DFT results

Crystal, Space group, Functional, Density of states within about 0.4 eV of the Fermi level [states/eV per atom]
Cu3Se2, Cmm2, DFT-PBEsol, 0.470